DFT results

Within HSE06+D3(BJ), Se on the O site (Se_O) (2-fold site) in CuO₃Si (Pmma) (1-in-18 replacement) (remark: not the ground state) is found to have a calculated gap between filled and empty levels of 3.095 eV, a net spin moment of the cell of 6 μB and a largest spin moment on one atom of 0.780 μB.

Within PBEsol, Si on the Zn site (Si_Zn) in chalcopyrite As₂SnZn (1-in-10 replacement) is found to have a calculated gap between filled and empty levels of 0.000 eV.

Within r2SCAN+SOC, P on the Ge site (P_Ge) in GePdS (Pca2₁) (1-in-8 replacement) is found to have a calculated gap between filled and empty levels of 0.000 eV.

Within HSE06, Cu on the Sn site (Cu_Sn) in ilmenite-type O₃SnZn (1-in-8 replacement) is found to have a calculated gap between filled and empty levels of 0.000 eV, a net spin moment of the cell of 1 μB and a largest spin moment on one atom of 0.830 μB.

Br on the Se site (Br_Se) in NaCl-type SeSn (1-in-16 replacement) was studied in HSE06, where its calculated gap between filled and empty levels equals 0.000 eV.

Au on the Ta site (Au_Ta) in M-O₄TaY (C2/c) (1-in-4 replacement) was studied in r2SCANh, where its calculated gap between filled and empty levels equals 2.635 eV.

Na on the Zn site (Na_Zn) (site 2 of 8) in SZn (P3m1) (1-in-24 replacement) was studied in HSE06 (remark: doubtful: the run may have ended in a false, metastable or unconverged electronic or spin state), where its calculated gap between filled and empty levels equals 0.000 eV, its net spin moment of the cell equals 0.000 μB and its largest spin moment on one atom equals 0.000 μB.

Sb on the P site (Sb_P) in As₃Ga₂In₂P (Pm) (1-in-4 replacement) was studied in PBEsol, where its calculated gap between filled and empty levels equals 0.000 eV.

Within M08-SO, Be on the Si site (Be_Si) in Mg₂O₄Si (P3̄m1) (1-in-6 replacement) is found to have a calculated gap between filled and empty levels of 4.444 eV, a net spin moment of the cell of 2 μB and a largest spin moment on one atom of 0.538 μB.

A neutral Mn-on-Ca antisite (Mn_Ca) (site 3 of 5) in Ca₅MnP₄ (Cm) (30-atom supercell) was studied in PBEsol (remark: not the ground state), where its calculated gap between filled and empty levels equals 0.123 eV.

AgCrTiS4 (I212121) was studied in r2SCAN, where its calculated gap between filled and empty levels equals 0.154 eV.

Within HSEsol, Sb substituting for V in SrVO3 (P21/m) (1 in 6) is found to have a calculated gap between filled and empty levels of 1.471 eV, a net spin moment of the cell of 4 μB and a largest spin moment on one atom of 0.785 μB.

Within DSH, B substituting for C in monoclinic BaCO3 (P21/m) (1 in 8) is found to have a calculated gap between filled and empty levels of 5.345 eV, a net spin moment of the cell of 1 μB and a largest spin moment on one atom of 0.406 μB.

Mo on the Ag site (Mo_Ag) in 2H delafossite AgAlO₂ (1-in-8 replacement) was studied in vdW-DF2 (remark: doubtful: the moment doesn't fit the electron count, so bands are partly filled on this k-mesh), where its calculated gap between filled and empty levels equals 0.000 eV.

Within DD-PBE0, the neutral Fe interstitial (Feᵢ) in O₂Si (P1) (48-atom supercell) is found to have a calculated gap between filled and empty levels of 4.636 eV, a net spin moment of the cell of 4 μB and a largest spin moment on one atom of 3.794 μB.

Within DD-RSH-CAM, Ru substituting for Al (4-fold site) in Ca2Al2O5 (Ima2) (1 in 8) is found to have a calculated gap between filled and empty levels of 4.851 eV, a net spin moment of the cell of 3 μB and a largest spin moment on one atom of 1.918 μB.

Within r2SCAN+D3(BJ)-ATM+SOC, B substituting for N (site 1 of 2) in IrN2 (P21/c) (1 in 24) is found to have a calculated gap between filled and empty levels of 0.000 eV.

Within r2SCAN+D3(BJ), Bi substituting for Zr in ZrTe5 (Cmcm) (1 in 6) is found to have a calculated gap between filled and empty levels of 0.000 eV.

Hf₃O₈V (C2/m) was studied in HSE06, where its calculated gap between filled and empty levels equals 2.756 eV and its largest spin moment on one atom equals 0.883 μB.

Si on the In site (Si_In) (site 1 of 7) in As₃In₇P₂Sb₂ (Cm) (1-in-21 replacement) was studied in SG4, where its calculated gap between filled and empty levels equals 0.000 eV.

BiKLi₆O₆ (R3̄m) was studied in HSE12s, where its calculated gap between filled and empty levels equals 3.353 eV.

P on the Se site (P_Se) in Cd₃S₄Se₂Zn₃ (P4̄m2) (1-in-4 replacement) was studied in PBEsol, where its calculated gap between filled and empty levels equals 0.000 eV.

In5PAsSb3 (Imm2) was studied in HSE06, where its calculated gap between filled and empty levels equals 0.194 eV.

TaNb3P4 (P1) was studied in HSE06, where its calculated gap between filled and empty levels equals 0.000 eV.

Within HSE06, Te on the S site (Te_S) (site 3 of 8) in Cd₅Hg₃S₈ (P3m1) (1-in-24 replacement) is found to have a calculated gap between filled and empty levels of 1.012 eV.

Within LDA, a neutral N vacancy (V_N) (next to 1 Al) in Al₃In₃N₄P₂ (P1) (24-atom supercell) is found to have a calculated gap between filled and empty levels of 0.000 eV.

Ga on the Ge site (Ga_Ge) (next to 1 S and 5 Te) in Ge₆SSeTe₄ (Pm) (1-in-24 replacement) was studied in HSE06, where its calculated gap between filled and empty levels equals 0.000 eV.

Within r2SCAN, Tl on the Hg site (Tl_Hg) (site 4 of 5) in Hg₅MgSeTe₅ (Cm) (5% Tl substitution) is found to have a calculated gap between filled and empty levels of 0.000 eV.

Within HSE06+D3(BJ), a neutral Te vacancy (V_Te) (site 5 of 9) in InSb₅Te₉ (P3m1) (45-atom supercell) (remark: doubtful: the run may have ended in a false, metastable or unconverged electronic or spin state) is found to have a calculated gap between filled and empty levels of 0.101 eV.

Ta on the Ga site (Ta_Ga) in chalcopyrite CuGaSe₂ (1-in-10 replacement) was studied in HSE06, where its calculated gap between filled and empty levels equals 0.645 eV, its net spin moment of the cell equals 2 μB and its largest spin moment on one atom equals 1.165 μB.

Within HSEsol, a neutral Tl-on-Bi antisite (Tl_Bi) in BiScSe₄Tl₂ (P2/m) (32-atom supercell) is found to have a calculated gap between filled and empty levels of 0.197 eV.

A neutral Sr vacancy (V_Sr) (next to 4 Br and 3 Cl) in BrClSr (Pm) (24-atom supercell) was studied in HSE06, where its calculated gap between filled and empty levels equals 2.820 eV.